With LAK on r2SCAN geometries, we obtain for an O atom (bonded to 1 In and 3 Zn; 3.26 Å from the defect) at interstitial H (charge -1; as a hydroxyl; nearest metals Zn at 2.3 Å, Zn at 2.4 Å, Zn at 2.7 Å, In at 2.7 Å and In at 3.0 Å) in a-InZnO (In:Zn = 2:1) (remark: such values missed their lab check; a learned potential made the glass; it may ionize in a larger cell; metals trap two of the electrons, and in HSE06 such forms are almost never as stable as charge +1) a quadrupole coupling C_Q of ¹⁷O of 2.63 MHz.

With HSE06 on r2SCAN geometries, we obtain for an O atom (bonded to 2 In and 1 Ga at 1.98 to 2.16 Å) in a-InGaO (In:Ga = 2:1) (melt-quench model no. 4, without defects) (remark: such values missed their lab check; a learned potential made the glass) a quadrupole coupling C_Q of ¹⁷O of 4.69 MHz.

With LAK on r2SCAN geometries, we obtain for an O atom (neighbours Ga at 1.90 Å (which has 4 O), Ga at 1.94 Å (4 O), Zn at 2.00 Å (4 O), Zn at 2.22 Å (4 O); 2.38 Å from the defect) at an O vacancy with one H 2.4 Å away (charge -1; as H on metal; the missing O was bonded to 3 Ga; the metals nearest to the vacant site are Ga at 1.5 Å, Ga at 1.7 Å, Ga at 2.1 Å, Ga at 3.1 Å and Zn at 3.4 Å) in amorphous Ga-Zn oxide (Ga:Zn = 5:1) (remark: such values missed their lab check; a learned potential made the glass; metals trap two of the electrons) a quadrupole coupling C_Q of ¹⁷O of 3.49 MHz and a field-gradient asymmetry η of 0.52.

Calculations on an O atom (bonded to 1 In and 2 Zn; to 2 In and 2 Zn without the defect; 3.64 Å from the defect) at an O vacancy holding two H (charge +2; as one H on metal and a hydroxyl; the missing O was bonded to 1 In and 2 Zn; nearest metals Zn at 1.9 Å, Zn at 2.0 Å, In at 2.2 Å, Zn at 2.7 Å and Zn at 3.1 Å) in amorphous indium gallium zinc oxide with an atomic ratio of In:Ga:Zn = 5:1:6 with HSE06 on r2SCAN geometries (remark: such values missed their lab check; a learned potential made the glass) yield a quadrupole coupling C_Q of ¹⁷O of 6.24 MHz.